First-principles data

1. Ti3V2N4 in C2/m, (001) surface, 18.6 Å film: r²SCAN+D3(BJ)-ATM theoretical energy band gap 0.0 eV
2. Ta5Mo2(101) surface in I4/mmm, No. 139, 9.6 Å thick film: r²SCAN+SOC average DOS within approximately ±0.2 eV of the Fermi level 0.823 states/eV per atom